First-principles data

compound; symmetry; system; theory; remark; result
Al₂AgCuSTe₃; P1; -; MACE-MPA-0 (machine-learned potential); -; bulk modulus 48 GPa
ordered HfS₀.₅Te₁.₅; P-3m1; -; rev-vdW-DF2; -; formation energy -1.04 eV/atom
ZnNi₆Mn; P-6m2; point defect Zn_Ni× (site 1 of 2), relative to the pure elements, supercell of 24 atoms; r2SCAN meta-GGA; doubtful; formation energy -0.15 eV
(100)-oriented Co₂Ir₃Ru₂ surface; C2/m; film thickness 4.3 Å; GGA-PBEsol; -; surface energy 2.82 J/m2
Sn₁₂LaCa₃; P4/mmm; point defect Vac_Sn× (site 1 of 5), simulation box of 32 atoms; DFT-LDA; doubtful; density of states within about 0.4 eV of the Fermi level 0.484 states/eV per atom
TiCuGeSi; P4/nmm; (100) surface, 9.0 Å film; r²SCAN+rVV10; -; work function 4.69 eV
ScGeTaO₆; P4₂nm; -; HSE06 hybrid DFT; -; formation energy -2.74 eV/atom
(100)-oriented BiCuTlCl₆ surface; C2; film thickness 10.4 Å; DFT-LDA; doubtful: it includes the strain energy of another functional's geometry; surface energy 0.28 J/m2
BiZnTi₆; Pm-3; point defect Mg_Bi, 1/4 substitution; SG4; doubtful: the average over energy may be far from the value at the Fermi level itself, and can even change the other way; density of states within about 0.4 eV of the Fermi level 1.412 states/eV per atom
CuPd₆Nb; P4/mmm; -; optB88-vdW; -; density of states within about 0.4 eV of the Fermi level 0.751 states/eV per atom
Sn₃In₃Au₃Pd; P3m1; -; PET-OMat-S (machine-learned potential); -; bulk modulus 64 GPa
Bi₂Ti₆As; P31m; -; v2-sregTM; -; density of states within about 0.4 eV of the Fermi level 0.944 states/eV per atom